RbCoO2 (space group Pna2_1), transition: Néel / r²SCAN+U fit to orders / mean-field Néel temperature by the fit to orders: 1086 K / Curie-Weiss temperature by the fit to orders: -1180 K / magnon bandwidth by the fit to orders: 139 meV / magnon speed by the fit to orders: 43.4 km/s
MnSnF8 (space group Cmmm) / r²SCAN+rVV10 / density: 4.62 g/cm³ / energy above competing phases: 38 meV/atom / cohesive energy: 4.00 eV/atom [experiment: MnSnF8 (phase not stated): density 4.21 g/cm³ (powder, pycnometry)]